First-principles data

Tersoff (force field) predicts that GeSi2 (I-4m2, tetragonal) has a softest optical mode frequency at q = 0 (negative if unstable) of 149.9 cm^-1.